DFT results

## monoclinic Li₃PSSe₃ (space group Cm, monoclinic)
PET-OMAD-S (machine-learned potential) results
formation energy from the elements: -0.80 eV atom⁻¹

## tetragonal Co₅Al₄ (space group I4/mmm, tetragonal)
MEAM (force field) results
volume: 12.5 A^3/atom

## TiGe2O6 (space group P-31m), on the lattice of ZrGe2O6
r2SCAN meta-GGA results
c33: 267.7 GPa
c44: 122.0 GPa
Poisson's ratio (Hill): 0.214
longitudinal sound speed in the polycrystalline material: 7.933 km s⁻¹
speed of sound (shear waves, polycrystal): 4.783 km s⁻¹
Debye temperature (elastic): 719.3 K

## tetragonal PdFe₂CoNi (space group P4mm, tetragonal)
HSE06 hybrid DFT results
density of states within about 0.2 eV of the Fermi energy: 0.313 states/eV per atom
spin polarisation near the Fermi level: -36.02 %
largest single-site spin moment (m_max): 3.421 Bohr magnetons

## rhombohedral Al₇PAs₂Sb₄ (space group R3m, rhombohedral), at 4 GPa
PET-MAD-S 1.6 (machine-learned potential) results
volume: 24.7 A^3/atom

## Zr2CrIr2CuGa2 (space group P-4m2)
MACE-MPA-0 (machine-learned potential) results
shear modulus (VRH average): 22.96 GPa
Young's modulus (Voigt–Reuss–Hill average): 65.97 GPa
c11: 253.2 GPa
c12: 106.2 GPa
c13: 156.8 GPa
c33: 214.9 GPa

## K4LiCuAsBi (space group Cm)
r2SCAN meta-GGA results
electron band mass: 0.22 m_e

## trigonal Ca₃Sc₃Si₂TaO₁₄ (space group P321, trigonal)
DFT-LDA results
theoretical band-gap energy: 4.34 eV

## triclinic C₁₆H₁₀ZnN₄O₂ (space group P1̄, triclinic), at 1 GPa
rVV10 results
remark: without LO-TO splitting
ω_max(Γ): 3135 cm-1

## tetragonal Zn₂SiS₄ (space group I4̄2d, tetragonal)
HSE06 hybrid DFT results
theoretical lowest direct band-gap energy E_dir: 3.579 eV

## rhombohedral Pb₃ZnSTe₃ (space group R3m, rhombohedral)
HSE06 hybrid DFT results
c13: 19.73 GPa
c33: 56.55 GPa
c44: 0.59 GPa
Poisson's ratio (Hill): 0.431

## NaLiWO4 (space group I-4), on the lattice of NaLiCrO4
HSE06 hybrid DFT results
theoretical band-gap energy: 6.85 eV

## orthorhombic Pd₅Ni₄ (space group Immm, orthorhombic), in the ferromagnetic phase
r2SCAN meta-GGA results
density of states within about 0.4 eV of the Fermi energy: 0.917 states/eV per atom
spin polarisation near the Fermi level: -68.04 %
largest single-site spin moment (m_max): 1.010 Bohr magnetons

## monoclinic In₂Te₂ClBr (space group Cm, monoclinic)
rVV10 results
frequency of the lowest Γ-point optical mode (negative values denote imaginary frequencies): 21.91 cm-1

## monoclinic Al₂Ti₂O₇ (space group C2/c, monoclinic)
DFT (PBEsol) results
formation energy from the elements: -3.07 eV atom⁻¹

## cubic Ba₂CeSnO₆ (space group Fm3̄m, cubic)
MGGAC results
remark: doubtful
hole effective mass (harmonic mean over directions): 1.623 m_e

## trigonal Zr₄Si₂CN (space group P3̄m1, trigonal), keeping the Ti₄Si₂CN lattice
r²SCAN+D3(BJ)-ATM results
density of states within about 0.2 eV of the Fermi energy: 0.293 states/eV per atom

## tetragonal Pd₅AuCd₂ (space group I4/mmm, tetragonal)
DFT (PBEsol) results
formation energy from the elements: -0.26 eV atom⁻¹

## cubic Ba₂CoZnSe₆ (space group Fm3̄m, cubic)
r2SCAN meta-GGA results
total magnetic moment per atom: 0.14 μB/atom

## rhombohedral Mg₃HgZnS₅ (space group R3m, rhombohedral)
r2SCAN meta-GGA results
volume: 22.6 A^3/atom

## hexagonal Mn₅Ni (space group P6̄2m, hexagonal)
OFR2 results
density of states within about 0.2 eV of the Fermi energy: 1.281 states/eV per atom

## Sc3Ag3Te2Se4 (space group C2/m)
DFT (PBEsol) results
remark: doubtful: the gap is so narrow that the bands may be inverted
electron band mass: 0.44 m_e

## tetragonal Ca₃Ag₂Sn (space group P4/mmm, tetragonal), keeping the Ca₃Ag₂Ga lattice
HISS results
B_0: 43 GPa

## orthorhombic La₂ScTe (space group Cmme, orthorhombic), keeping the La₂BiTe lattice
HSE06 hybrid DFT results
theoretical band-gap energy: 0.00 eV

## tetragonal BaLaCoRuO₆ (space group I4̄, tetragonal)
r2SCAN meta-GGA results
mass per unit volume: 7.054 g/cc
average distance from each atom to its closest neighbor: 2.104 Å
unit-cell edge length a: 5.540 Å
c-axis lattice parameter: 8.163 Å
average Co-site bond length (6 nearest neighbors): 2.040 Å

## orthorhombic CuGa₃ (space group Cmmm, orthorhombic)
RPA@r²SCAN results
remark: doubtful: it includes the strain energy of another functional's geometry
formation energy from the elements: 0.07 eV atom⁻¹

## IrCo2Cu2Al5 (space group C2/m)
MACE-MPA-0 (machine-learned potential) results
volume: 13.7 A^3/atom

## monoclinic Ag₂P₂O₇ (space group C2/m, monoclinic)
r2SCAN meta-GGA results
volume: 12.6 A^3/atom

## rhombohedral CsRbBr₂Cl₄ (space group R3̄m, rhombohedral)
DFT (PBEsol) results
B_0: 13 GPa

## tetragonal CClN (space group I4mm, tetragonal), at 4 GPa
HISS results
theoretical lowest direct band-gap energy E_dir: 6.604 eV

## rhombohedral Mo₃WSe₈ (space group R3m, rhombohedral)
MACE-MPA-0+D3(BJ) (machine-learned potential) results
volume: 20.4 A^3/atom

## orthorhombic CuAg₅ (space group Cmmm, orthorhombic)
PET-OMat-S (machine-learned potential) results
shear modulus (VRH average): 21.97 GPa
Young's modulus (Voigt–Reuss–Hill average): 61.07 GPa
Poisson's ratio (Hill): 0.390
longitudinal sound speed in the polycrystalline material: 3.507 km s⁻¹
speed of sound (shear waves, polycrystal): 1.490 km s⁻¹
Debye temperature (elastic): 195.6 K